compound, method, remark, result
bulk diffusion of Nb in Mo, RPBE, the same calculation in r2SCAN missed its lab check, "ΔE_sub of Nb relative to the most stable Nb state there 0.00 eV; relative energy of the substitutional Nb–vacancy pair on Mo sites, referenced to the most stable Nb state there 2.75 eV"
diffusion of Nb along the (11-22)[1-100] symmetric tilt GB in hcp Ru, r²SCAN, this method missed its lab check, "ΔE_sub of Nb relative to the most stable Nb state there 0.00 eV; relative energy of the substitutional Nb–vacancy pair on Ru sites, referenced to the most stable Nb state there 1.98 eV"